Calculated properties

Task: estimate the DD-PBE0 result for oxygen vacancy in amorphous In–Ga–Zn–O (In:Ga:Zn = 4:1:1) (174-atom supercell, sample 3, EF at the CBM, referenced to ½O₂) (remark: a learned potential made the glass; not checked against measurements).
Answer: formation energy at the most stable site (charge +2) 2.65 eV and formation energy at the most stable site (charge 0) 2.67 eV